DFT results

ωB97X-D3(BJ) predicts that gaseous PtI4⁺ (doublet, rearranged, cation of: platinum tetraiodide) has a shortest Pt–I interatomic distance of 2.529 Å.